Crystal & Symmetry & Case & Functional & Ionisation energy [eV] \\
\hline
ordered HfS$_{0.75}$Se$_{1.25}$ & Cm, No. 8 & ultrathin sheet, 1 ML & HSE06@PBE & 6.13 \\
cadmium telluride (CdTe) & - & thin film exposing the (10$\bar{1}$0) face, slab thickness of about 12 Å & DFT (PBEsol) & 5.28 \\